formula  space group  theory  remark  formation energy per atom [eV atom⁻¹]
Ni4GeSi3  P4mm  RPA@r2SCAN  doubtful: it includes the strain energy of another functional's geometry  -0.29
TaRuAgAl  F-43m  LDA  -  -0.10